According to r²SCAN ΔSCF, a random atom in amorphous InGaZnO4 (cooled at 270 K/ps) (defect-free) (remark: not checked against measurements; a learned potential made the glass) has a core-level O 1s binding-energy shift (relative to its element's mean in the defect-free film, mean over 64 sites) of 0.04 eV, a core-level O 1s binding-energy shift (relative to its element's mean in the defect-free film, lowest of 64 sites) of -1.09 eV, a core-level O 1s binding-energy shift (relative to its element's mean in the defect-free film, highest of 64 sites) of 1.15 eV, a scatter (1σ) of the core-level O 1s binding-energy shift (over 64 sites) of 0.45 eV, a core-level O 1s binding-energy shift (relative to its element's mean in the defect-free film, mean over the 3 sites where it's bonded to 2 Ga and 1 Zn) of 0.28 eV and a core-level O 1s binding-energy shift (relative to its element's mean in the defect-free film, mean over the 4 sites where it's bonded to 3 Ga) of 0.40 eV. At the ωB97X-D3(BJ) level, gaseous LiCl (name: lithium chloride) shows a Li-Cl distance of 2.018 Å. In experiments on GaAs (F-43m), a = 5.653 Å (zincblende, 300 K). At the PBEsol level, cubic gallium arsenide in F-43m shows a lattice constant a of 5.662 Å. According to r²SCAN+rVV10, a top Sc atom (originally bonded to 6 F) carrying 3 CH3 (the surface has 3 F fewer) on hexacoordinate site on the (100) face of ScF<sub>3</sub> (simulation cell with a 1.62 nm² cross-section parallel to the surface) has a Bader charge of the Sc atom of 2.06 e, a total Bader charge of the ligands of -1.68 e, an outward displacement of the Sc atom of 0.19 Å, a length of the Sc atom's shortest bond to the surface of 2.02 Å and a number of the Sc atom's remaining bonds to the surface of 3. At the r²SCAN+rVV10 level, Mg/Nb co-substituted Pca2₁ ZrO<sub>2</sub> (Mg on 3.12% of cation sites, Nb on 6.25% of cation sites) (zero pressure, one Zr<sub>29</sub>Nb<sub>2</sub>MgO<sub>64</sub> SQS) (remark: not checked against measurements) shows a computed band gap (counting any defect levels) of 3.55 eV. At the harmonic transition-state theory on RPBE//rev-vdW-DF2 level, CoHCl* + H* -> CoCl* + H<sub>2</sub>* on Al/Co-terminated CoAl (110) (remark: the program warned about an electronic state; only an estimate, as no saddle converged) shows a log10 of the forward rate constant in s⁻¹ (200 °C, per site at unit coverages) of -1.0, a log10 of the forward rate constant in s⁻¹ (300 °C, per site at unit coverages) of 1.4, a log10 of the forward rate constant in s⁻¹ (400 °C, per site at unit coverages) of 3.1 and a log10 of the backward rate constant in s⁻¹ (300 °C, per site at unit coverages) of 6.1. According to HISS, an interstitial O<sub>2</sub> molecule in 1:4:1 amorphous In-Ga-Zn oxide (ratio In:Ga:Zn) (next to a void, where at charge 0 it settles as molecular O<sub>2</sub> in the triplet state, both O atoms lacking bonds to metal cations) (remark: a learned potential made the glass; not checked against measurements, and a related check on crystals missed; one site in one model) has an effective correlation energy U of -0.02 eV. According to optB88-vdW//rev-vdW-DF2, scission of surface-bound CCHCHCHCC into surface-bound CCHCHCHC and a carbon adatom on Ir(211) (remark: not checked against measurements) has a reaction energy (each species adsorbed separately) of -0.22 eV. At the PBEsol level, randomly placed Ti vacancies in TiAl in P4/mmm (5.9 per 100 lattice sites, or 12% of the Ti sites) (remark: a cell changed shape, which a film might not allow) shows a typical distance from Ti to the nearest Ti of 2.79 Å, a typical distance from Ti to the nearest Al of 2.77 Å and a typical distance from Al to the nearest Al of 2.78 Å. At the r²SCAN+rVV10//rev-vdW-DF2 level, MoO(HCl)(NH2)Cl adsorbed on Mo/N-terminated β-Mo2N(001) (remark: the same calculation in rev-vdW-DF2 missed its lab check; some starts fell apart, so it may be short-lived) shows a formation energy (against Mo(s), HCl(g), NH3(g), H2O(g) and H2(g)) of -4.05 eV. At the optB88-vdW//r²SCAN+rVV10 level, the reaction Hf(NMe2)4 → Hf(NMe2)3* + NMe2* (Hf(NMe2)4 = tetrakis(dimethylamido)hafnium) at a full inhibitor layer of 1-octanethiol (bound by OctSH → C8H17S* + ½ H2; 6.1 per nm²), less one molecule per cell, on bare Cu(111) slab (cell footprint 1.48 nm²) (remark: not checked against measurements; a surface atom is drawn up, over an unknown barrier; from a constrained structure, not a true saddle; the inhibitors move aside, over an unknown barrier) shows a transition-state energy (relative to the separated reactants) of 6.13 eV and an activation barrier (from the adsorbed state) of 6.95 eV. At the scalar-relativistic PBE0 level, a free pair of neutral yttrium and iridium atoms (ΔE = E<sub>pair</sub> − ΣE_atom, lowest electronic state identified) (remark: not checked against measurements) shows an interaction energy (0.8 Å apart) of 631.6 eV, an interaction energy (0.9 Å apart) of 378.4 eV and an interaction energy (1 Å apart) of 227.9 eV. According to HSE06//r²SCAN+rVV10, bare InP(110) (remark: a thin slab's edges, which may be those of its other face) has a valence band maximum relative to the vacuum level of -5.60 eV and a conduction band minimum relative to the vacuum level of -3.91 eV. According to PBEsol, the fcc Rh(111) / MnP-type NiSi(010) junction (listed from the bottom up, matched at 23:5 surface cells, strained by up to 0.4%, each crystal's close-packed rows turned from the last one's by 3°) (remark: the same calculation in r2SCAN missed its lab check; an idealized interface; a lower structure may exist) has a work of adhesion (between the lower Rh and the upper NiSi) of 4.36 J/m². According to HSE06, a Si atom (bonded to 3 O at 1.62 to 1.63 Å and 1 Si at 2.33 Å; 0.5 Å into the Si from the interface) in a stack of SiO2 on Si(001) (model 3) (remark: one small model of the interface) has an intrinsic-atomic-orbital (IAO) charge of Si (ground state) of 1.45 e. At the PBEsol ΔSCF on r²SCAN+rVV10 geometries level, a C atom (in C6H18N3Zr; bonded to 3 H and N; one of 6 alike) of the adsorbed product of the step O-H* + Zr(NMe2)4 → O-Zr(NMe2)3* + HNMe2 on hydroxylated monoclinic HfO2(-111), with 2.3 terminal OH and 2.3 bridging OH per nm² (coverage 0.76 per nm²) (remark: its lab check passed, but had no case like this; the product may have lower forms) shows a core-level C 1s binding energy (from the vacuum level of the adsorbate-free surface, calibrated to one measured line) of 290.68 eV. At the r²SCAN-D4//ωB97X-D3(BJ) level, the O-loss channel forming SnF<sub>2</sub>⁻ in DEA to gaseous SnOF<sub>2</sub> (remark: not checked against measurements) shows a thermochemical threshold energy at 0 K of 0.93 eV. According to r²SCAN ΔSCF on r²SCAN+rVV10 geometries, a Cl atom (in ClGa; bonded to Ga) of reacted GaCl3 (split into ClGa (on Ru) and 2 × Cl (on Ru)) on bare Ru(0001) (coverage 0.99 per nm²) (remark: its lab check passed, but had no case like this; other products may be lower; a charge-transfer final state, so the main line may lie higher) has a core-level Cl 2p3/2 binding energy (from the Fermi level, calibrated to one measured line) of 198.25 eV. According to HSE06-D3//r²SCAN+rVV10, H2O adsorbed on amorphous Ta2O5 with 4.7 OH per nm² (coverage 0.79 per nm², intact) (remark: not checked against measurements; one small patch, and a learned potential made the glass; the surface is metastable, as it has a lower form) has an adsorption energy (negative if bound) of -0.71 eV. According to optB88-vdW//r²SCAN+rVV10, the reaction Ge-H* + SiH4 → Ge-SiH3* + H2 on Ge(100)-(2×1), with one H on each dimer atom (1.28 nm² cell) (remark: not checked against measurements; other bonds change too) has a reaction energy (from the separated reactants to the adsorbed products) of -0.42 eV, a reaction energy (from the separated reactants to the separated products) of -0.37 eV and a desorption energy of the gaseous product of 0.05 eV. According to DD-PBE0 on r²SCAN+rVV10 geometries, perovskite (CaTiO<sub>3</sub>)_8 containing 2 substitutional Hf at Ti positions (single SQS, zero stress, space group P21) (remark: not checked against measurements) has a computed band gap of 4.17 eV. According to HSE06 ΔSCF on r²SCAN+rVV10 geometries, a C atom (bonded to 3 H and C) of intact adsorbed butanal on a-Al<sub>2</sub>O<sub>3</sub> functionalized with OH at 7.2 groups/nm² (areal coverage of 0.90 per square nanometer) (remark: one small patch, and a learned potential made the glass; the surface is metastable, as it has a lower form) has a core-level C 1s binding energy (from the vacuum level of the adsorbate-free surface, calibrated to one measured line) of 290.69 eV. At the CCSD(T)//ωB97M-V level, the gas-phase reaction ZnBr2 + H2O → ZnBr(OH) + HBr (remark: not checked against measurements; the saddle lies below the separated products; the barrier from the reactants' complex may be much higher) shows an activation enthalpy at 298 K (one step, from separated reactants) of 68.7 kJ/mol. According to r²SCAN+rVV10//rev-vdW-DF2, the reaction Ti(N(CH3)2)2* → Ti(CH3NCH2)(N(CH3)2)* + H* on Si-terminated TiSi(210) (axes b < c < a) (remark: this method puts whole depositions too far uphill) has a reaction energy (each species adsorbed separately) of 0.10 eV. According to r²SCAN-D4//PBE0-D3(BJ), the gas-phase reaction In(iBu)Cl2 → InCl2 + iBu (remark: not checked against measurements) has a bond dissociation enthalpy at 298 K of 229.3 kJ/mol. According to r²SCAN+rVV10 on rescaled rev-vdW-DF2 geometries, inward diffusion of O at the Al/Sc-terminated Al3Sc(111) surface (the most weakly bound atom of an adsorbed layer of 4.6 O atoms/nm² (4 per cell), with the others left on the surface, from its most stable site on the surface to that up to 2.15 Å deep) (remark: not checked against measurements) has an overall barrier (without zero-point energy) of 0.85 eV. According to PBEsol on r²SCAN+rVV10 geometries, the Mo-for-Nb substitution at a (11-20)-plane 180° domain wall in the R3c phase of LiNbO<sub>3</sub> (Y wall, defect charge +1, fractional position (0, 0, 0) in the non-polar parent's rhombohedral cell, areal density one defect per 82 Å²) (remark: not checked against measurements) has a barrier for the same area of wall without the defect of 0.172 eV. According to RPBE on rescaled r²SCAN geometries, interstitial O in cubic Ir-Al compound IrAl in Pm-3m (O<sub>2</sub> partial pressure of 1 bar, provided no compound precipitates) (remark: not checked against measurements; the real crystal is probably full of vacancies, unlike this ideal one) has a log10 of the solubility in O atoms per host atom (100 °C) of -20.4, a log10 of the solubility in O atoms per host atom (400 °C) of -13.2 and a log10 of the solubility in O atoms per host atom (800 °C) of -9.8. At the a collision-limit estimate on ωB97M-V//PBE0-D3(BJ) level, the gas-phase reaction Si(allyl)(NMe2)3 → Si(NMe2)3 + allyl (remark: not checked against measurements) shows a log10 of an upper bound on the high-pressure rate constant in s⁻¹ (200 °C) of -16.2, a log10 of an upper bound on the high-pressure rate constant in s⁻¹ (300 °C) of -9.9 and a log10 of an upper bound on the high-pressure rate constant in s⁻¹ (400 °C) of -5.4. According to r²SCAN on r²SCAN+rVV10 geometries, intact adsorbed ZrCp(NMe2)3 on MgO(100) (clean surface) (areal coverage of 0.71 per square nanometer) (remark: a bond of the surface opens) has a shift of the vacuum level by the adsorbate (relative to the adsorbate-free surface) of 0.01 eV. According to r²SCAN, InGaZnO4 (R3m) with Sc on 25% of the Zn sites (3.1×10²¹ cm⁻³) (crystal with Ga and Zn in separate layers, periodic array of neutral dopants, at the undoped r2SCAN lattice, no spin-orbit coupling) (remark: not checked against measurements) has a Fermi level above the conduction band edge (undoped host with as many electrons in rigid bands) of 1.979 eV and a density of states at the Fermi level (undoped host with as many electrons in rigid bands) of 3.4e+21 per eV per cm³. At the r²SCAN+rVV10 level, ZrO<sub>2</sub>:Sr (Pca2₁, 3.12% cation-site substitution, 1.56% of O sites vacant for charge balance) ((111) thin film, -3% epitaxial strain, one Zr<sub>31</sub>SrO<sub>63</sub> SQS supercell, lowest unconstrained path found for ferroelectric switching of 32 f.u.) (remark: not checked against measurements; the path passes a structure below both polar states) shows a switching barrier of 18.1 meV per formula unit.